At the rev-vdW-DF2 level, NH$_{3}$ on Ru(0001) with 1.3 cod nm⁻² preadsorbed (1.59 nm² cell, cod: 1,5-cyclooctadiene) (remark: this method missed its lab check on clean surfaces; the clean surface's cell may differ in width) shows a change in adsorption energy from the clean surface (positive if weaker) of 0.22 eV.